Simulation summary

RbSrCl2Br [P4/mbm], (101) surface, 7.0 Å film
functional: DFT-LDA
remark: doubtful: the cells may differ in a second way, such as a distortion that only some of them made, so their differences needn't come from the stated change
ionization potential: 5.90 eV